We ran HSE on the (110) surface of Y3PdCu2 [P4/mmm] (9.7 Å film) (remark: doubtful: it includes the strain energy of another functional's geometry) and found that its surface energy is 1.05 J/m2.
When In₄SbSe₃ [#139] is calculated with PET-MAD-S 1.6 (machine-learned potential) (remark: without LO-TO splitting), the top zone-centre optical mode is 163 1/cm.
When In₃S₆Sc [#146] is calculated with GGA-PBEsol, the theoretical largest Eg near the Fermi energy is 1.440 eV and the theoretical energy separation between the highest filled and lowest empty states is 1.440 eV.
When an antimony dopant on a magnesium site (4-fold site) in dimagnesium titanate (Mg₂TiO₄) [#91] (1 of 8 replaced) is calculated with r²SCAN, the substitutional energy is 6.20 eV.
We ran r²SCAN on Al₃As₂GaIn₂P₄ [#8] (remark: doubtful) and found that its electron effective mass m* is 0.17 m₀.
When Ag₂GeMgS₄(100) [#82] (5.6 Å thin film) is calculated with LDA (remark: doubtful: it includes the strain energy of another functional's geometry), the surface energy is 0.51 J/m2.
When a silicon dopant on a phosphorus site (site 2 of 2) in Al₃AsP₂ [#4] (1 of 16 replaced) is calculated with SOGGA11 (remark: doubtful: it includes the strain energy of another functional's geometry), the substitutional energy is 2.46 eV.
When CmSe₂ [#129] is calculated with r²SCAN (remark: doubtful), the DOS spin polarization near EF is 0.46 %.
When Nb₂S₈TaW [#25] is calculated with r²SCAN+D3(BJ), the density of states within about 0.4 eV of the Fermi energy is 0.500 states/eV per atom.
We ran HISS on the (010) face of gallium(II) oxide (GaO) [#71] (4.0 Å thin film) and found that its theoretical bandgap energy is 4.24 eV.
We ran r²SCAN+D3(BJ) on a vanadium dopant on a germanium site in tetragonal germanium(IV) oxide (1 of 8 replaced) and found that its theoretical largest Eg near the Fermi energy is 1.235 eV and its theoretical energy separation between the highest filled and lowest empty states is 1.235 eV. When undoped GeO2 (rutile, P42/mnm) is measured, the band gap is 4.68 eV.
We ran LDA on a neutral missing lanthanum atom in As₄La₂MgPd₃ [#115] (relative to the pure elements, supercell of 40 atoms) (remark: doubtful: it includes the strain energy of another functional's geometry) and found that its ΔEf is 3.93 eV.
When the (110) surface of chalcopyrite GaAlAs2 [I-42d] (6.0 Å film) is calculated with PET-OMat-S+D3(BJ) (machine-learned potential), the surface energy is 0.92 J/m2.
We ran GGA-PBEsol on O₆PtSrW [#149] and found that its incompressibility is 100 GPa.
We ran r²SCAN on a (11-20) thin film of AsBaGe (~9 Å thick) and found that its WF is 3.09 eV.
When Ru substituting for Rh (site 2 of 3) in La2Rh4NiAs3 [C222] (1 in 12) is calculated with r²SCAN, the density of states within about 0.4 eV of the Fermi energy is 0.622 states/eV per atom, the DOS spin polarization near EF is -18.38 %, the net spin magnetization integrated over the cell is 2.583 Bohr magnetons and the largest single-site spin moment (m_max) is 0.695 Bohr magnetons.
When α-dilithium oxide(311) (5.5 Å thin film) is calculated with HISS, the electron affinity χ is 1.00 eV.
When Ni₄Si(110) [#87] (15.3 Å thin film) is calculated with HSEsol, the theoretical bandgap energy is 0.00 eV.
We ran GGA-PBEsol on MnO₃Sc [#14] (remark: not the ground state) and found that its largest single-site spin moment (m_max) is 3.319 Bohr magnetons. Measurements on MnO3Sc (hexagonal YMnO3 type, P63cm) find an ordered moment of 4 μB (for Mn, approximate, neutron diffraction).
When neutral iridium on the zinc site in IrSr₂Zn [#160] (supercell size: 28 atoms) is calculated with r²SCAN, the average displacement of first-nearest-neighbor atoms away from the defect site is -0.019 Å and the maximum host-atom displacement Δr_max is 0.039 Å.
When an indium dopant on a germanium site in Ge₃Sc₄ [#220] (1 of 12 replaced) is calculated with PET-OMat-S (machine-learned potential), the substitutional energy is 1.59 eV.
We ran r²SCAN+rVV10 on a neutral missing scandium atom in scandium monosilicate (Sc₂SiO₅) [#141] (relative to the pure elements, supercell of 32 atoms) (remark: doubtful: it includes the strain energy of another functional's geometry) and found that its ΔEf is 14.07 eV.
When the (110) face of cerium(III) nitride (CeN) [#225] (8.8 Å thin film) is calculated with GGA-PBEsol, the surface energy is 1.86 J/m2.
When a (010) thin film of CoFe₃Mn (approximately 8 Å thick, indexed in the ordered unit cell, with Pd on the outermost Mn sites) is calculated with GGA-PBEsol, the density of states within about 0.2 eV of the Fermi energy is 1.202 states/eV per atom, the DOS spin polarization near EF is 4.42 % and the largest single-site spin moment (m_max) is 2.712 Bohr magnetons.
We ran GGA-PBEsol on a bromine dopant on a selenium site (site 1 of 2) in Hg₂S₃Se₂Zn₃ [#160] (1 of 8 replaced) and found that its substitutional energy is 0.22 eV.
When a neutral missing calcium atom in BiCa₂O₆Ta [#148] (relative to the pure elements, supercell of 30 atoms) is calculated with MACE-MPA-0 (machine-learned potential), the ΔEf is 5.89 eV.
When a sodium dopant on a magnesium site in calcium titanate-type magnesium aluminium oxide (1 of 6 replaced) is calculated with HSE, the theoretical largest Eg near the Fermi energy is 5.652 eV, the theoretical energy separation between the highest filled and lowest empty states is 0.470 eV, the net spin magnetization integrated over the cell is 1 Bohr magnetons and the largest single-site spin moment (m_max) is 0.320 Bohr magnetons.
We ran HISS+SOC on the (11-20) surface of LiLuSTe [P3m1] (6.1 Å film) and found that its theoretical bandgap energy is 2.82 eV.
When a ruthenium dopant on a magnesium site in wolframite-type magnesium molybdate (1 of 4 replaced) is calculated with GGA-PBEsol, the substitutional energy is 5.08 eV.
We ran GGA-PBEsol on the (001) surface of Y3Ge2Si2 [C2/m] (6.7 Å film) and found that its surface energy is 1.14 J/m2.
When a (001) thin film of BiMg₄Pd (approximately 10 Å thick, indexed in the ordered unit cell, with In on the outermost Mg sites) is calculated with HISS+SOC, the WF is 3.93 eV.
When an aluminum dopant on a silicon site in 1T-silicon ditelluride (11.1% Al-doped) is calculated with rVV10 (remark: doubtful), the density of states within about 0.4 eV of the Fermi energy is 0.492 states/eV per atom.